HSE06 run on In3 Pd2 (P3̄m1), Sn-for-Pd substitution (Sn_Pd), 25% Sn finished: density of states within about 0.4 eV of the Fermi level = 0.377 states/eV per atom
HSE12s run on Mo1 Rh1 Ti3(0 0 1) slab (Cmcm), 4.4 Å film finished: work function = 4.21 eV